Computed values

At the PBEsol level, tetragonal Ti5Ag3 (space group P4/mmm) shows a D(E) averaged from about 0.2 eV below to about 0.2 eV above EF of 0.814 states/eV per atom, a spin polarization ratio near the Fermi energy of -1.07 %, a polycrystalline shear modulus in the Voigt-Reuss-Hill approximation of 45.17 GPa, a Young's modulus (Voigt–Reuss–Hill average) of 120.5 GPa, an elastic modulus C11 of 186.7 GPa and an elastic modulus C12 of 55.58 GPa.
At the r²SCAN+rVV10 level, tetragonal MnCo2Ni (space group P4/mmm) (remark: not the ground state; doubtful) shows a D(E) averaged from about 0.2 eV below to about 0.2 eV above EF of 1.581 states/eV per atom and a ⟨vF⟩ of 2.709 10⁵ m/s.
At the HSE06 level, rhombohedral Ru3Ir2Ni2 (space group R-3m) ((10-10) in-plane biaxial strain of +2%, no out-of-plane cell relaxation) shows a D(E) averaged from about 0.2 eV below to about 0.2 eV above EF of 0.865 states/eV per atom.
At the HISS level, tetragonal CaYSeS (space group P4mm) shows a D(E) averaged from about 0.2 eV below to about 0.2 eV above EF of 0.245 states/eV per atom.
According to mBEEF, Ba2RuPbS6 (space group P4/mmm) (at 1 GPa) has a D(E) averaged from about 0.2 eV below to about 0.2 eV above EF of 0.394 states/eV per atom and a maximum local spin moment of 2.007 μ_B.
At the r2SCAN level, orthorhombic Au6InSn (space group Cmmm) ([100]–[010] shear strain: +1.5%) shows a D(E) averaged from about 0.2 eV below to about 0.2 eV above EF of 0.346 states/eV per atom, an E_strain of 0.210 meV/atom and a τ of 0.243 GPa.
According to HISS, monoclinic Ag2ZnSi2 (space group C2/m) has a D(E) averaged from about 0.2 eV below to about 0.2 eV above EF of 0.245 states/eV per atom.
At the PBEsol level, cubic Mn7Si (space group Fm-3m) (remark: doubtful) shows a D(E) averaged from about 0.2 eV below to about 0.2 eV above EF of 1.298 states/eV per atom, a spin polarization ratio near the Fermi energy of 10.76 % and a maximum local spin moment of 1.455 μ_B.
According to HSE06, tetragonal ReNi4Pd2Zn (space group P-4m2) has a D(E) averaged from about 0.2 eV below to about 0.2 eV above EF of 0.379 states/eV per atom.
According to PBEsol, TiTaNiCu2 (space group P4/nmm) (-3.6% biaxial strain in the (110) plane, other dimensions held) has a D(E) averaged from about 0.2 eV below to about 0.2 eV above EF of 0.515 states/eV per atom, an E_strain of 54.89 meV/atom and an avg. in-plane stress (+ = tension) of -19.55 GPa.
At the PBEsol level, monoclinic Pd4Ag5 (space group C2/m) (biaxial ε∥ = +0.75%, (001) plane) shows a D(E) averaged from about 0.2 eV below to about 0.2 eV above EF of 0.369 states/eV per atom, an E_strain of 0.994 meV/atom and an avg. in-plane stress (+ = tension) of 1.331 GPa.
At the r²SCAN+SOC level, hexagonal Nb4InSnC2 (space group P-6m2) shows a D(E) averaged from about 0.2 eV below to about 0.2 eV above EF of 0.459 states/eV per atom.
At the PBEsol level, Ti3Pd2PtIn3 (space group P-62m) (+1.2% uniaxial strain along [0001]) shows a D(E) averaged from about 0.2 eV below to about 0.2 eV above EF of 0.664 states/eV per atom, a spin polarization ratio near the Fermi energy of -6.32 %, a maximum local spin moment of 0.320 μ_B, an E_strain of -0.053 meV/atom and a stress along the uniaxial loading direction (positive for tension) of 0.471 GPa.
According to PBEsol, rhombohedral Ca2Ir3Sn (space group R-3m) has a D(E) averaged from about 0.2 eV below to about 0.2 eV above EF of 0.847 states/eV per atom.
According to PBEsol, cubic Ta3Ni (space group Pm-3n) (lattice parameters set to Ta3Ru values) (remark: doubtful: the average over energy may be far from the value at the Fermi level itself, and can even change the other way) has a D(E) averaged from about 0.2 eV below to about 0.2 eV above EF of 1.011 states/eV per atom.
According to PBEsol, orthorhombic CoRhNiAg (space group Cmm2) (lattice parameters set to RuRhNiAg values) has a D(E) averaged from about 0.2 eV below to about 0.2 eV above EF of 1.390 states/eV per atom, a ⟨vF⟩ of 2.357 10⁵ m/s, a spin polarization ratio near the Fermi energy of -60.15 % and a maximum local spin moment of 1.905 μ_B.
At the LDA level, rock-salt indium monophosphide (space group Fm-3m) (biaxial ε∥ = -0.5%, (001) plane) shows a D(E) averaged from about 0.2 eV below to about 0.2 eV above EF of 0.547 states/eV per atom and a ⟨vF⟩ of 7.515 10⁵ m/s.
At the BEEF-vdW level, A15 V3Pd (space group Pm-3n) ([110]–[001] shear strain: +3.6%) shows a D(E) averaged from about 0.2 eV below to about 0.2 eV above EF of 1.626 states/eV per atom.
According to AM05, tetragonal CaAg2Ge2 (space group I4/mmm) (biaxial ε∥ = +4.5%, (001) plane) has a D(E) averaged from about 0.2 eV below to about 0.2 eV above EF of 0.310 states/eV per atom.
According to optB88-vdW, Sc4HfCd5 (space group P4/mmm) has a D(E) averaged from about 0.2 eV below to about 0.2 eV above EF of 1.111 states/eV per atom.
At the SCAN level, tetragonal LaIr2Ga2 (space group I4/mmm) shows a D(E) averaged from about 0.2 eV below to about 0.2 eV above EF of 0.400 states/eV per atom.
According to LDA, D022 NbAl3 (space group I4/mmm) (-2% biaxial strain in the (110) plane) has a D(E) averaged from about 0.2 eV below to about 0.2 eV above EF of 0.153 states/eV per atom, a ⟨vF⟩ of 2.933 10⁵ m/s, an E_strain of 14.54 meV/atom and an avg. in-plane stress (+ = tension) of -7.765 GPa.
According to r2SCAN, monoclinic FePd4Ni4 (space group C2/m) (biaxial ε∥ = +1%, (100) plane) has a D(E) averaged from about 0.2 eV below to about 0.2 eV above EF of 0.903 states/eV per atom, a spin polarization ratio near the Fermi energy of -75.85 %, a maximum local spin moment of 3.468 μ_B, an E_strain of 2.641 meV/atom and an avg. in-plane stress (+ = tension) of 3.238 GPa.
According to HSE06, orthorhombic NiPtSe2 (space group Pnnm) has a D(E) averaged from about 0.2 eV below to about 0.2 eV above EF of 0.305 states/eV per atom.